{"compound": "diamond (C)", "system": "substitutional Zn impurity, charge -1, spin 1/2, about C3v symmetry, nucleus: C with 4 C at 1.53 to 1.55 Å, 2.35 Å from the atom with the most spin, mean of 3 alike", "method": "DFT-HSE06", "isotropic ¹³C hyperfine coupling constant [MHz]": 29.0, "axial component b of the carbon-13 hyperfine tensor (A∥ = a + 2b) [MHz]": 4.79, "site spin magnetisation (Voronoi-cell integration) [electrons]": 0.036, "atomic s spin population ρs (PAW sphere) [electrons]": 0.005, "atomic p spin population ρp (PAW sphere) [electrons]": 0.024}
{"compound": "4H-SiC", "space_group": "P63mc, hexagonal", "system": "defect pair of a C-on-Si antisite and Ga substituting for Si, 4H polytype, charge 0, spin 1/2, on the hexagonal site of Si and the quasi-cubic site of Si, about Cs symmetry, nucleus: C with 4 C at 1.59 to 1.68 Å, part of the defect, 1.59 Å from the atom with the most spin", "method": "DD-PBE0 on HSE06 geometries", "isotropic ¹³C hyperfine coupling constant [MHz]": -14.7, "axial component b of the carbon-13 hyperfine tensor (A∥ = a + 2b) [MHz]": 0.99, "site spin magnetisation (Voronoi-cell integration) [electrons]": -0.001}